First-principles data

HISS+SOC predicts that orthorhombic CaB2Te4 (Cccm) has a mean electron effective mass of 0.36 electron masses.

DFT-LDA gives rhombohedral ordered Ga0.5Al0.5N (R3m) a mean electron effective mass of 0.25 electron masses.

BEEF-vdW gives rhombohedral Be3Mg2S2Se3 (R3m) a mean electron effective mass of 0.41 electron masses.

r2SCAN meta-GGA predicts that trigonal GaNbF6 (P312) (remark: doubtful: it relaxed to a cell whose proportions differ from the given one's by over 8%) has a mean electron effective mass of 5.27 electron masses.

r2SCAN meta-GGA predicts that tetragonal BeMgSi2As4 (I-4) has a mean electron effective mass of 0.38 electron masses.

DFT (PBEsol) gives tetragonal In4GeP2S (I-42m) (remark: doubtful: the gap is so narrow that the bands may be inverted) a mean electron effective mass of 0.02 electron masses.

HSE06 hybrid DFT gives CdAlBiTe (R3m) a mean electron effective mass of 0.03 electron masses.

r2SCAN meta-GGA gives monoclinic In2TlH3F6 (C2/m) a mean electron effective mass of 0.57 electron masses.

HSE06 hybrid DFT predicts that Hg4Zn4Se3S5 (P1) has a mean electron effective mass of 0.12 electron masses.

r2SCAN meta-GGA predicts that monoclinic silver metaphosphate (C2/m) has a mean electron effective mass of 0.44 electron masses.

r2SCAN+SOC predicts that RbK3Na2P2 (P3m1) has a mean electron effective mass of 0.18 electron masses.

DFT (PBEsol) gives monoclinic InAgCaSe3 (Cm) a mean electron effective mass of 0.13 electron masses.

mBEEF gives monoclinic HgBa2S2Br2 (C2/m) a mean electron effective mass of 0.67 electron masses.

DFT (PBEsol) predicts that rhombohedral ordered K0.5Li0.5NbO3 (R3m) has a mean electron effective mass of 0.81 electron masses.

EV93 predicts that rhombohedral Cd4BeS2Te3 (R3m) has a mean electron effective mass of 0.16 electron masses.

DFT (PBEsol) predicts that Ga2GeSe (I-42d) has a mean electron effective mass of 0.02 electron masses.